Computed values

orthorhombic GeSi2 in Imm2, no. 44, under 1 GPa pressure by GW (G0W0@PBE) => computed smallest direct gap 1.543 eV
trigonal Sn5Si7 in P3m1, no. 156, -1.6% (10-10) biaxial strain by GGA-PBE => lattice constant c 20.47 Å, density 4.210 g/cm³, mean distance to the nearest neighbour 2.485 Å, shortest distance from Sn to its first shell of neighbours 2.574 Å, longest distance from Sn to its first shell of neighbours 2.830 Å, strain normal to the (10-10) plane 1.194 %
CaMnBi2 in P4/nmm, +1.5% shear strain between [110] and [001] by r²SCAN (remark: not the ground state) => computed band gap 0.00 eV; vs measured: unstrained CaMnBi2 (P4/nmm): band gap 0 eV (a metal, no gap)
tetragonal Hf2SnBa3O9 in P4/mmm, no. 123 by r²SCAN => hole mass (harmonic mean over directions) 1.354 m_e, shear modulus (Hill average) 106.7 GPa, Young's modulus (Hill average) 264.0 GPa, elastic constant C11 322.4 GPa, elastic constant C12 87.20 GPa